Simulation summary

Within WC, CoAl3 (space group Pm-3m, cubic) (-2.4% [111] uniaxial strain) is found to have a DOS near E_F (about ±0.2 eV) of 0.371 states/eV per atom. Within EAM (force field), Co2Cu (space group I4/mcm, tetragonal) is found to have a volume per atom of 12.1 A^3/atom.